Computed values

## an As dangling bond (backed by one As, one Ga and one In) near the interface of Al2O3 on As-terminated In0.5Ga0.5As(001), 1.3 Å into the In0.5Ga0.5As from interface 2, the lower As-terminated (001) face of In0.5Ga0.5As against Al2O3
r²SCAN results
remark: one site in one model; shallow levels aren't counted
lowest-energy charge state over the entire In0.5Ga0.5As bandgap: -1 e